First-principles data

DFT-PBEsol run on LiAlO2 (P3m1), Mg substituting for Al, 1 in 9 finished: net spin magnetisation per cell = 0.999 μB, highest spin moment of any atom = 0.281 μB
WC run on CaHF (F-43m, #216), Y_Ca, 1 of 8 replaced finished: net spin magnetisation per cell = 1 μB, highest spin moment of any atom = 0.291 μB
revPBE run on ordered Mg0.5Zn0.5Si0.5Ge0.5O3 (R3, #146), neutral v_Ge, 40 atoms per supercell finished: net spin magnetisation per cell = 4 μB, highest spin moment of any atom = 0.546 μB
DFT-PBEsol run on antifluorite Rb2S, I_S, 12.5% I substitution (remark: doubtful) finished: net spin magnetisation per cell = 0.102 μB, highest spin moment of any atom = 0.001 μB
DFT-PBEsol run on GaAl2B3N6 (Cm, #8), neutral v_N (next to 2 Al and 2 B), 36 atoms per supercell finished: net spin magnetisation per cell = 0.999 μB, highest spin moment of any atom = 0.181 μB
DFT (r2SCAN) run on CaF2 (Fm-3m), S substituting for F, 1 in 32 finished: net spin magnetisation per cell = 1 μB, highest spin moment of any atom = 0.609 μB
DFT (r2SCAN) run on ordered Sn0.5Ge0.5S0.5Te0.5 (R3m, #160), Al_Sn, 1 of 7 replaced finished: net spin magnetisation per cell = 1 μB, highest spin moment of any atom = 0.140 μB
PBE+D3(BJ) run on MgSnO2 (Cm, #8), F_O (site 5 of 6), 1 of 16 replaced finished: net spin magnetisation per cell = 1 μB, highest spin moment of any atom = 0.017 μB
hybrid DFT (HSE06) run on B2Al3P4As (R3m, #160), Si_P (site 2 of 4), 1 of 16 replaced (remark: doubtful) finished: net spin magnetisation per cell = 0.000 μB, highest spin moment of any atom = 0.000 μB
DFT-PBE run on GeSi2N4 (Pm, #6), neutral v_N (site 8 of 8), 28 atoms per supercell (remark: doubtful) finished: net spin magnetisation per cell = 0.302 μB, highest spin moment of any atom = 0.050 μB
DFT-PBEsol run on chalcopyrite MgSiN2 (I-42d, #122), neutral N_i, 32 atoms per supercell finished: net spin magnetisation per cell = 1 μB, highest spin moment of any atom = 0.396 μB
DFT-PBEsol run on Na3PaF8 (I4/mmm, #139), O_F, 6.25% O substitution finished: net spin magnetisation per cell = 1 μB, highest spin moment of any atom = 0.755 μB